Simulation summary

RPBE on r2SCAN geometries predicts that a substitutional Sn impurity at the Nb site in Al3 Nb1 (I4/mmm, #139) (rich limits set by the pure elements or spontaneous vacancies, ignoring other compounds) (remark: not checked against measurements) has a heat of solution of bulk tin at the Nb-rich limit of 4.40 eV and a heat of solution of bulk tin at the Al-rich limit of 2.73 eV.

rev-vdW-DF2 on r2SCAN+rVV10 geometries predicts that one H2 molecule in Si52N56H16 model of Si-rich a-SiN:H with 13% hydrogen content (at one cell's lowest site, centred 2.73 Å from the nearest atom of the undisturbed glass, closest contact H to H 2.65 Å) (remark: not checked against measurements; the glass is a bond-switching model) has an incorporation energy E_inc (free-gas reference, negative means bound) of -0.16 eV.

r2SCAN meta-GGA gives an additional magnesium atom in the amorphous Si4O5N2 matrix (charge +1, Fermi level at mid-gap, mean over cells' lowest sites) (remark: not checked against measurements; a learned potential made the glass) a solution energy relative to bulk Mg of 0.13 eV and an insertion energy relative to an isolated Mg atom of -1.57 eV.

r2SCAN meta-GGA gives a substitutional Be impurity at the Mo site in Mo1 N1 (Pnma, #62) (remark: not checked against measurements; the perfect host can distort, which makes this less sure) a solution energy of Be relative to bulk Be and bulk Mo of 0.43 eV.

r2SCAN on r2SCAN+rVV10 geometries gives one HF molecule in boron-doped amorphous silica (4 B per 15 Si, Si30B8O72 supercell) (at one cell's lowest site, centred 2.69 Å from the nearest atom of the undisturbed glass, closest contact H to O 1.75 Å) (remark: not checked against measurements; the glass is a bond-switching model) an incorporation energy E_inc (free-gas reference, negative means bound) of -0.39 eV.

RPBE on r2SCAN geometries gives interstitial Pd in C1 Ti1 (Fm-3m, #225) (remark: not checked against measurements; it pushes an atom of C off its site) a solution energy of Pd relative to bulk Pd of 6.17 eV.

PBEsol on r2SCAN geometries gives an additional iridium atom in the amorphous La2Hf2O7 matrix (charge +2, Fermi level at mid-gap, mean over cells' lowest sites) (remark: not checked against measurements; a learned potential made the glass; the glass settled further in some cells) a solution energy relative to bulk Ir of 3.16 eV and an insertion energy relative to an isolated Ir atom of -5.21 eV.

optB86b-vdW on r2SCAN geometries gives a substitutional Zn impurity at the W site in C1 W2 (P-31m, #162) (rich limits set by the pure elements or spontaneous vacancies, ignoring other compounds) (remark: not checked against measurements) a heat of solution of bulk zinc at the W-rich limit of 1.29 eV and a heat of solution of bulk zinc at the C-rich limit of 1.21 eV.

PBEsol on r2SCAN geometries predicts that a substitutional Sb impurity at the N site in N1 Nb2 (P-31m, #162) (the lowest of the inequivalent sites) (remark: not checked against measurements) has an E_sol(Sb) vs. bulk Sb and N2 of 9.01 eV.

PBEsol on r2SCAN geometries gives a substitutional Al impurity at the N site in N3 Ta4 (I4/mmm, #139) (vacancy-ordered rock-salt structure, the lowest of the inequivalent sites) (remark: not checked against measurements) an E_sol(Al) vs. bulk Al and N2 of 7.95 eV.

RPBE on r2SCAN geometries gives interstitial Ti in N1 V1 (P-6m2, #187) (remark: not checked against measurements; it pushes an atom of V off its site) a solution energy of Ti relative to bulk Ti of 8.41 eV.

PBEsol on r2SCAN geometries gives a substitutional Os impurity at the Si site in Si1 Ti1 (Pnma, #62) (remark: not checked against measurements) a solution energy of Os relative to bulk Os and bulk Si of 2.03 eV.

RPBE on r2SCAN geometries predicts that interstitial Be in Mo3 Si1 (Pm-3n, #223) (remark: not checked against measurements) has a solution energy of Be relative to bulk Be of 4.27 eV.

r2SCAN meta-GGA gives an additional cobalt atom in the amorphous Ta3N5 matrix (charge +2, Fermi level at mid-gap, mean over cells' lowest sites) (remark: not checked against measurements; a learned potential made the glass; the glass settled further in some cells) a solution energy relative to bulk Co of -0.97 eV and an insertion energy relative to an isolated Co atom of -5.59 eV.

PBEsol on r2SCAN geometries gives a substitutional Mo impurity at the Pd site in Pd2 Si1 (P-62m, #189) (the lowest of the inequivalent sites, rich limits set by the pure elements or spontaneous vacancies, ignoring other compounds) (remark: not checked against measurements) a heat of solution of bulk molybdenum at the Pd-rich limit of 1.83 eV and a heat of solution of bulk molybdenum at the Si-rich limit of 0.68 eV.

optB86b-vdW on r2SCAN geometries gives a substitutional Fe impurity at the Nb site in N1 Nb1 (P-6m2, #187) (rich limits set by the pure elements or spontaneous vacancies, ignoring other compounds) (remark: not checked against measurements) a heat of solution of bulk iron at the Nb-rich limit of 2.80 eV and a heat of solution of bulk iron at the N-rich limit of 0.13 eV.